Calculated properties

| formula | space group | case | theory | remark | result |
|---|---|---|---|---|---|
| pristine (001) facet of m-HfO$_2$ | - | N atom (bonded to 2 C and Si, and to Hf of the surface) of intact adsorbed SiMe3(NMe2), coverage 0.95 per nm² | r²SCAN ΔSCF on r²SCAN+rVV10 geometries | not checked against measurements; the surface is metastable, as it has a lower form; a bond of the surface opens | ΔBE(N 1s) vs. N bonded to 2 C and 1 Si in Me3SiNMe2(g) 1.28 eV; N 1s core-level shift in the initial-state approximation, referenced to N bonded to 2 C and Si in gaseous Me3SiNMe2 2.68 eV; N 1s binding energy shift due to final-state screening (reference: nitrogen attached to 2 C and one Si in an isolated SiMe3(NMe2) molecule) -1.40 eV |
| a-GaZnO (Ga:Zn = 1:2) | - | O atom (neighbours Ga at 1.81 Å (which has 3 O), Ga at 1.85 Å (4 O), Zn at 1.92 Å (3 O); 2.54 Å from the defect) at an O vacancy (charge 0; the missing O was bonded to 3 Ga and 1 Zn; nearest metals Ga at 1.6 Å, Ga at 1.7 Å, Ga at 2.1 Å, Zn at 2.4 Å and Ga at 3.1 Å), 1 eV broadening, energy scale calibrated to ZnO's measured peak | r²SCAN with half a core hole | not checked against measurements; a learned potential made the glass | O K-edge XAS peak cross-section (1st of 3 peaks) 1.25 Mb; O K-edge XANES peak height (absolute cross section, 2nd of 3 peaks) 0.57 Mb; O K-edge XANES peak cross-section (peak 3 of 3) 0.53 Mb |
| α-cristobalite SiO2(101) with 4.9 single silanols per nm² | - | band of the O-H stretch of weakly hydrogen-bonded OH bonded to Hf and Si (one mode per cell) at the reacting site after the step O-HfCl3* + H → O-HfCl2* + HCl (earlier: HfCl4 binds at O-H and loses Cl as HCl), 1.6 nm² cell | DFT (PBEsol) | the product may have lower forms | mean length of the bonds involved in the stretch 0.992 Å |
| Si(110), with one F on each top Si atom | - | etch step (*Si)(*SiF)2SiF + F2(g) → (*Si)(*SiF)SiF2 + *SiF2 (F2 breaking the Si-Si chain bond), 1.25 nm² cell | HSE06-D3(BJ)//r²SCAN+rVV10 with a CCSD(T) cluster correction | r2SCAN+rVV10 missed its lab check on barriers; a lower path may exist; for an etchant aimed at that atom, though a free one may go elsewhere; the molecule's second half may instead land elsewhere or escape | ΔE‡_rev 7.30 eV |
| 4H-carborundum | P6$_3$mc | Sc-B pair (Sc$_{\mathrm{Si}}$–B$_{\mathrm{C}}$), in its lowest form at each charge | hybrid DFT (HSE06) | not checked against measurements | acceptor ionization energy (-1/0) 1.35 eV; pressure coefficient of ε(0/-1) − E$_V$ 12 meV/GPa; pressure coefficient of the depth of the (0/-1) charge transition level below the conduction band edge -10 meV/GPa |
| C-type scandium sesquioxide | - | interstitial Ge diffusion, path: the lowest for long-range travel, charge +4 | DFT (r2SCAN) | a rival form or path lies close; not checked against measurements | migration barrier at a hydrostatic volumetric strain of -1.5% 1.883 eV; migration barrier at a hydrostatic volumetric strain of +1.5% 1.683 eV; diffusion barrier with -2% equibiaxial strain applied in the (001) plane (most favourable orientation) 1.680 eV; minimum hopping barrier among orientations at ε = -1% under uniaxial stress σ ∥ [110] 1.688 eV; minimum hopping barrier among orientations at ε = +1% under uniaxial stress σ ∥ [110] 1.606 eV |
| [Ce(SO$_4$)(OH)(H$_2$O)$_7$]⁺ dissolved in water | - | tricapped trigonal prismatic, singlet, ligand bound by 1 sulfuryl O; ligand, in any protonation state: sulfate | ωB97M-V/SMD//B3LYP-D4 with no outer waters | - | Ce–ligand sulphuryl O Wiberg bond index 0.73; Wiberg index W_Ce–OH 1.27; Ce–O$_w$ Wiberg bond index (min) 0.26; largest Ce–O(water) Wiberg bond index 0.40 |
| layered hexagonal AlN alloyed with Ca and Si (16.7% and 16.7% of the cation sublattice, respectively), flat layers imposed | - | clamped to the wurtzite phase's (0001) plane at -2% biaxial strain, one quasi-random Al32Ca8Si8N48 cell | r²SCAN+rVV10 | not checked against measurements | energy referenced to the wurtzite film 574.0 meV per formula unit |